Computed values

crystal, space group, case, functional, configuration-coordinate difference ΔQ between the q = +1 and q = 0 equilibrium geometries [amu^½ Å], maximum ionic displacement between the +1 and 0 charge states [Å]
wurtzite GaN, #186, "defect pair of a nitrogen-site vacancy and scandium at the gallium position (V_N–Sc_Ga), spin state with total moment 0 μB for defect charge +1 and 1 μB for defect charge 0", DD-r2SCAN, 2.34, 0.13